Simulation summary

Q: What does r2SCAN on HSE06 geometries give for Ti on Zr's site next to interstitial O in monoclinic ZrO2 [P21/c] (charge -1, spin 1/2, about C1 symmetry) (remark: this charge is never the stable one)?
A: The net spin on all the O atoms is 1.04 electrons, the net spin on all the Ti atoms is 0.00 electrons and the net spin on all the Zr atoms is -0.04 electrons.